* adsorbed Ir(CH₂CHCH₂)₃ on Ir(111) with preadsorbed CH₂CHCH₂ at 1.9 per nm², 1.61 nm² cell: rev-vdW-DF2 d_min(C–Ir), adsorbate C to surface Ir 2.07 Å, maximum Ir-C bond length within the adsorbate 2.44 Å, longest carbon-carbon bond length in the adsorbate 1.49 Å, adsorbate Ir–H bond length 1.88 Å, adsorbate C–H bond length 1.22 Å